{"compound": "diamond cubic Si", "space_group": "Fd-3m", "system": "substitutional Cd, charge 0, spin 1, about C3v symmetry, nucleus: Cd with 4 Si at 2.47 to 2.58 Å, part of the defect, 2.57 Å from the atom with the most spin", "method": "r2SCAN on HSE06 geometries", "remark": "the ground state is unsure; the isotropic part lacks core polarization", "isotropic part of the hyperfine interaction with cadmium-111 [MHz]": 136, "axial hyperfine parameter b of ¹¹¹Cd (defined by A∥ = a + 2b) [MHz]": 32.2}
{"compound": "bare Ru(0001) surface", "system": "reaction [C6H5N]H* + Ru(EtCp)(dmpd) → [C6H5N]Ru(EtCp)* + Hdmpd (Ru(EtCp)(dmpd) = (2,4-dimethylpentadienyl)(ethylcyclopentadienyl)ruthenium) at a full inhibitor layer of aniline (bound by aniline → C6H6N* + ½ H2; 1.9 per nm²), 1.57 nm² periodic slab, gas held at 10 Pa", "method": "transition-state theory on rev-vdW-DF2//r2SCAN+rVV10", "remark": "not checked against measurements; with estimated vibrations", "log10(k/s⁻¹) from the adsorbed state at 250 °C": -3.6}